Computed values

Compound, Space group, Case, Functional, avg. screening shift (Hf 4f7/2) [eV]
Hf3Si2, P4/mbm, element: Hf, r²SCAN, 0.09